Computed values

We ran DFT-r2SCAN on the point defect Ga_Se⁰ in a sheet of gallium selenide (calculated in a cell of 36 atoms) (remark: doubtful) and found that its work function is 5.04 eV.